Computed values

## a-InGaZnO$_4$ with interstitial O, at a site where it rests at charge 0 as a peroxide ion, with O bonded to Zn at 2.05 Å, Ga at 2.07 Å, and O bonded to Ga at 1.95 Å, Zn at 2.10 Å, In at 2.28 Å
HSE06 (relaxed in HSE06) results
remark: a learned potential made the glass; not checked against measurements, and a related check on crystals missed; one site in one model
acceptor level (1-/0) below E$_c$: 1.14 eV
double acceptor level (2-/1-) below E$_c$: 1.23 eV
transition level (2-/0) above E$_v$: 1.24 eV
acceptor level (1-/0) above E$_v$: 1.29 eV
double acceptor level (2-/1-) above E$_v$: 1.19 eV